First-principles data

## Li3Al2 [R-3m, No. 166], +2.4% biaxial strain parallel to (11-20)
MACE-MPA-0 (machine-learned potential) results
volume per atom: 17 Å3/atom

## FeNi2 [Cmmm, No. 65], +0.75% biaxial strain parallel to (100)
PET-OMat-S (machine-learned potential) results
volume per atom: 11 Å3/atom